DFT-r2SCAN gives cubic ordered Cd0.75Zn0.25Se [No. 215] a Fröhlich effective mass for holes of 0.73 m₀ and a Fröhlich-model mass m* of conduction electrons of 0.10 m₀.
HSE06 with spin–orbit coupling gives electrons in Li8PbO6 [R-3] a max. power factor/τ (T = 300 K) of 3.3 ×10¹⁰ W/(m K² s), a max. power factor/τ (T = 600 K) of 8.9 ×10¹⁰ W/(m K² s) and a max. power factor/τ (T = 900 K) of 15 ×10¹⁰ W/(m K² s).
r²SCAN with spin–orbit coupling gives holes in orthorhombic Ag2CdGeTe2Se2 [No. 42] (remark: The undoped crystal's own electrons and holes change the coefficient by 10 μV/K or more up to 10¹⁹ per cm³ at 300 K, up to 10²⁰ at 600 K and up to 10²⁰ at 900 K, and the second set's often at heavier doping and lower temperature too. Those values, of which some even have their sign reversed, hang on the gap, and on giving electrons and holes the same relaxation time. r2SCAN usually makes a gap too narrow. HSE06 gives these bands a gap of 0.41 eV) a S at carrier concentration 1e+18 cm⁻³ and T = 300 K of 30 μV K⁻¹, a S at carrier concentration 1e+19 cm⁻³ and T = 300 K of 218 μV K⁻¹, a S at carrier concentration 1e+20 cm⁻³ and T = 300 K of 147 μV K⁻¹ and a S at carrier concentration 1e+21 cm⁻³ and T = 300 K of 53 μV K⁻¹.
DFT-r2SCAN predicts that PtGeTe [P213] has a platinum phonon band centre of 127 1/cm, a germanium phonon band centre of 187 1/cm and a tellurium phonon band centre of 148 1/cm.
r²SCAN+U predicts that orthorhombic MnCrSb2O8 [No. 65] has a manganese phonon band centre of 287 1/cm, a chromium phonon band centre of 302 1/cm, an antimony phonon band centre of 241 1/cm and an oxygen phonon band centre of 477 1/cm.
DFT-r2SCAN predicts that rhombohedral barium lanthanum tantalum oxide (Ba2LaTaO6) [No. 148] has an energy above the hull (EAH) of 0.0 meV/atom, an E_coh per atom of 6.68 eV/atom, a mass per unit volume of 7.08 g/cm³ and a formation energy per atom including spin-orbit coupling of -3.375 eV/atom.
DFT-r2SCAN predicts that BeCdSn2P4 [I-4] (remark: signs depend on the cell's orientation) has a 41 component of the linear electro-optic tensor r of 1.75 pm/V, a 63 component of the linear electro-optic tensor r of 1.73 pm/V, a 51 component of the linear electro-optic tensor r of 0.87 pm/V and a 13 component of the linear electro-optic tensor r of 0.77 pm/V.
r²SCAN with spin–orbit coupling predicts that electrons in Cs2Au2SnS4 [Fddd] has a max. power factor/τ (T = 300 K) of 5.3 ×10¹⁰ W/(m K² s), a max. power factor/τ (T = 600 K) of 10 ×10¹⁰ W/(m K² s) and a max. power factor/τ (T = 900 K) of 15 ×10¹⁰ W/(m K² s).